DFT results

hexagonal TaP (P-6m2), at 2.5 GPa | PBEsol | DOS near EF (about ±0.2 eV) 0.145 states/eV per atom